DFT results

NaGaGeS4 in I-4 was studied in DFT-PBEsol, where its harmonic mean of the directional hole effective masses equals 0.891 m_0, its VRH shear modulus G equals 10.65 GPa, its Young's modulus (Voigt–Reuss–Hill average) equals 27.93 GPa, its elastic modulus C11 equals 48.84 GPa, its elastic modulus C12 equals 13.82 GPa and its elastic modulus C13 equals 19.05 GPa.